{"formula": "PdThSi (101)", "sg": "I4_1md", "xc": "r2SCAN", "specific surface energy [J/m^2]": 1.63}
{"formula": "Hf2Ba3O7", "sg": "I4/mmm", "xc": "an optimally tuned hybrid with spin-orbit coupling", "calculated E_gap [eV]": 5.86}
{"formula": "CoZrScSi2", "sg": "C2/m", "xc": "r2SCAN", "remark": "the magnetic order is undecided", "largest local moment [μB]": 0.63, "magnetization [T]": 0.07, "magnitude of the spin polarisation P at the Fermi energy [%]": 27, "energy of the lowest non-ferromagnetic order relative to the ferromagnetic state [meV per magnetic atom]": 0.0}
{"formula": "Al2Mg2Po5", "sg": "P-3m1", "xc": "r2SCAN+rVV10", "magnetic moment [μB/atom]": 0.00}
{"formula": "VGaO4", "sg": "Cmcm", "xc": "r2SCAN+U+rVV10", "density ρ [g/cm³]": 4.52}
{"formula": "InSiS3", "sg": "R-3", "xc": "the study of doping limits (r2SCAN+rVV10, against HSE06's band edges)", "p-type Fermi-level pinning energy above the valence-band maximum [eV]": 0.73, "n-type doping limit below the CBM [eV]": -0.15}
{"formula": "In2Ba3P4", "sg": "C2/c", "xc": "HSE06 with spin-orbit coupling", "HSE06 direct–fundamental gap difference including SOC [eV]": 0.00, "decrease in the HSE06 bandgap on including SOC [eV]": 0.01}
{"formula": "Mo8La15SbO48", "sg": "Cm", "xc": "HSEsol", "magnetic moment [μB/atom]": 0.00}
{"formula": "La2(CN2)3", "sg": "C2/c", "xc": "r2SCAN", "cell volume per atom [Å3/atom]": 13.6}
{"formula": "Ca6Ge2O", "sg": "P2_1/c", "xc": "G₀W₀@r2SCAN (with r2SCAN's spin-orbit coupling added)", "smallest direct bandgap in single-shot GW (G₀W₀) with spin–orbit effects [eV]": 1.34, "calculated G0W0+SOC direct–fundamental gap difference [eV]": 0.28}
{"formula": "scheelite WSrO4", "xc": "r2SCANh", "calculated E_gap [eV]": 5.90}
{"formula": "TaSc5N6", "sg": "C2/m", "case": "Cl_i", "xc": "r2SCAN", "remark": "with one N atom pushed out of its site, with the framework broken", "binding energy of an extra chlorine atom to the host lattice [eV]": -6.27}
{"formula": "L21 GaCu2Sc", "xc": "r2SCAN", "elongation of the equilibrium crystal habit": 1, "flatness of the equilibrium crystal shape": 1, "Wulff-shape surface energy Σγ_hkl A_hkl/ΣA_hkl [J/m^2]": 1.524, "E_f of a 5 nm nanoparticle [eV/atom]": -0.232, "sphericity (Wulff construction)": 0.98}
{"formula": "Sc3IrO6", "sg": "R-3", "case": "(21-31) surface", "xc": "r2SCAN", "remark": "may be polar", "specific surface energy [J/m^2]": 1.58}
{"formula": "GdLi3S3", "sg": "P-31m", "xc": "r2SCAN", "lowest antisite pair formation energy [eV]": 1.99}
{"formula": "MoZrN (001)", "sg": "P4/nmm", "xc": "r2SCAN+rVV10", "specific surface energy [J/m^2]": 1.79}
{"formula": "GaCoHf", "sg": "P-62m", "xc": "r2SCAN", "density ρ [g/cm³]": 11.27, "ΔE vs. competing phases [meV per atom]": -7, "atomization energy per atom [eV/atom]": 5.16, "DOS at the Fermi level [per eV per atom]": 0.58}
{"formula": "Rh2Pt3Se10", "sg": "C2/m", "xc": "r2SCAN+rVV10", "magnetic moment [μB/atom]": 0.00}
{"formula": "Ti2PbO5", "sg": "Pmmn", "xc": "G₀W₀@r2SCAN (with r2SCAN's spin-orbit coupling added)", "smallest direct bandgap in single-shot GW (G₀W₀) with spin–orbit effects [eV]": 4.27, "calculated G0W0+SOC direct–fundamental gap difference [eV]": 0.20}
{"formula": "Sr4Hg3Sb", "sg": "I4/mmm", "xc": "r2SCAN", "density ρ [g/cm³]": 7.00, "ΔE vs. competing phases [meV per atom]": 27, "atomization energy per atom [eV/atom]": 2.15, "DOS at the Fermi level [per eV per atom]": 0.43}
{"formula": "Sn7ScO16 (010)", "sg": "Immm", "xc": "r2SCAN", "vacuum work function [eV]": 7.99}
{"formula": "Ga2Fe6B", "sg": "Fm-3m", "xc": "r2SCAN", "largest local moment [μB]": 2.47, "magnetization [T]": 1.61, "magnitude of the spin polarisation P at the Fermi energy [%]": 59}
{"formula": "Au4Bi2O5", "sg": "Pnna", "xc": "HSE06", "cell volume per atom [Å3/atom]": 17.4}
{"formula": "alpha-Ta2C", "case": "neutral V_C, carbon chemical potential at its upper limit", "xc": "r2SCAN", "formation energy E_f [eV]": 3.52}